Computed values

RhCu2In (P4/mmm), +2.4% uniaxial strain along [001], other dimensions held | TM | DOS near EF (about ±0.2 eV): 0.244 states/eV per atom | ⟨vF⟩: 6.709 10⁵ m/s | strain energy: 4.183 meV per atom | σ (uniaxial, tension positive): 5.076 GPa